Simulation summary

- TbSF (P4/nmm), S-site Cl: HSE06 (remark: 4f levels left out) (0/1+) CTL above the VBM 2.15 eV, (0/1+) CTL below the CBM 0.02 eV
- Sr2SnO4 (Cmce), Cr on Sn's site: HSE06 (1+/2+) CTL above the VBM 0.21 eV, (1+/2+) CTL below the CBM 4.40 eV, (0/1+) CTL above the VBM 1.09 eV, (0/1+) CTL below the CBM 3.51 eV, (1-/0) CTL above the VBM 2.06 eV, (1-/0) CTL below the CBM 2.55 eV
- BN (F-43m), Mg on B's site next to Mg on B's site: r2SCAN (1-/0) CTL above the VBM 0.43 eV, (2-/1-) CTL above the VBM 1.49 eV
- Ba4B2ON4 (Cmce), Ba-site Eu, 8f site at (0, 0.19, 0.31): HSE06 (remark: further charges may be stable) (0/1+) CTL above the VBM 1.77 eV, (0/1+) CTL below the CBM 2.23 eV, (1-/0) CTL above the VBM 3.87 eV, (1-/0) CTL below the CBM 0.14 eV